| compound | symmetry | case | method | remark | directionally averaged hole effective mass (harmonic mean) [m0] |
|---|---|---|---|---|---|
| ordered HfSi0.5Ge0.5O4 | I-4, #82 | - | DFT-r2SCAN | doubtful | 1.468 |
| ordered ScTa0.5Nb0.5O4 | P-1, #2 | superlattice with 2/2 periodicity | DFT-PBE | - | 2.558 |
| CsRbSnCl6 | R-3m | 2 + 2 superlattice | DFT (LDA) | doubtful | 1.510 |
| ZrSnGeSiO8 | Pm, #6 | superlattice with 2/2 periodicity | DFT-r2SCAN | - | 1.703 |
| LaYO3 | P3m1, #156 | superlattice with 1/1 periodicity | DFT-PBE | doubtful | 1.124 |
| HfSnCl8 | P-1 | 2 + 2 superlattice | PBE+D3(BJ) | doubtful | 2.091 |
| SrSO3 | P21/m | - | DFT-PBEsol | - | 2.153 |
| HCdOBr | P6_3mc, #186 | - | DFT (LDA) | - | 1.030 |
| ordered In0.5Al0.25Ga0.25P0.5As0.5 | Pm, #6 | superlattice with 1/1 periodicity | DFT-PBE | - | 0.084 |
| MgZnPI | Pm, #6 | superlattice with 1/1 periodicity | WC | doubtful | 0.334 |
| ZnSiO3 | C2/m, #12 | - | DFT-PBE | doubtful | 1.157 |
| ordered Mg0.5Cd0.25Zn0.25Se0.5S0.5 | Cm, #8 | superlattice with 4/4 periodicity | DFT-PBEsol | - | 0.592 |
| chalcopyrite MgGeAs2 | - | - | DFT-r2SCAN | - | 0.191 |
| cubic BaTiO3 | - | - | DFT-PBEsol | doubtful | 1.145 |
| A-type Sc2O3 | - | - | DFT-PBEsol | - | 0.780 |
| HgPbMg2Se4 | P3m1, #156 | superlattice with 1/1 periodicity | DFT-r2SCAN | - | 0.346 |